Calculated properties

compound; symmetry; theory; result
Zr3Te4; P-3m1; r2SCAN+rVV10; "density ρ 7.01 g/cm³; decomposition energy (negative if stable) 86 meV/atom; crystal binding energy relative to isolated atoms 4.99 eV/atom; total density of states (TDOS) at EF 0.64 per eV per atom"
ZnSb₂O₄; P4₂/mbc, tetragonal; r²SCAN; "crystal elongation from the Wulff construction 2.14; equilibrium crystal shape (ECS) flatness 1; proportion of the equilibrium particle surface occupied by the dominant facet type 61 %; area-weighted mean surface energy from the Wulff construction 0.33 J/m²; energy of formation of a 5 nm nanocrystal -1.433 eV/atom; sphericity of the Wulff shape 0.82"
brownmillerite Sr₂In₂O₅; Ima2, orthorhombic; r2SCAN (on a learned potential's structures, which DFT didn't relax again where its forces were small, with any size correction from that potential's own relaxations); lowest energy barrier for long-range migration of interstitial Cu 0.45 eV
Zr₆Ge₂Si; P-62m, hexagonal; r²SCAN; average volume per atom 20.2 A^3/atom